Simulation summary

We ran SevenNet-l3i5 (machine-learned potential) on Ti2CAs [#194] (remark: doubtful: it relaxed to a cell whose proportions differ from the given one's by over 8%) and found that its enthalpy of formation is -0.98 eV per atom.

We ran DFT-r2SCAN on Pt2Co4AlGa5 [#139] and found that its enthalpy of formation is -0.34 eV per atom.

When ScTlTe3 [#36] is calculated with r²SCAN+rVV10, the enthalpy of formation is -0.75 eV per atom.

We ran DFT-PBEsol on In5GaSb6 [#115] and found that its enthalpy of formation is -0.07 eV per atom.

When ScHfZnGa [P4mm] is calculated with DFT-r2SCAN, the enthalpy of formation is -0.44 eV per atom.

When NaMnSe2 [#119] is calculated with MACE-MPA-0 (machine-learned potential), the enthalpy of formation is -0.63 eV per atom.

When Zr2RuZn [#123] is calculated with SCAN+rVV10, the enthalpy of formation is -0.55 eV per atom.

We ran DFT-r2SCAN on RbCrF6 [#148] and found that its enthalpy of formation is -2.71 eV per atom.